Compound & Case & Functional & Remark & Dopant or impurity segregation energy, bulk Ir substitutional site as zero (negative if trapped) [eV] \\
\hline
tungsten solute at the Σ7 CSL symmetric tilt boundary (321)[-111] in fcc iridium & solute swapped for an Ir atom 2.5 Å from the plane of the boundary, one per 0.83 nm² of boundary area & DFT (r2SCAN) & this method missed its lab check & 0.32 \\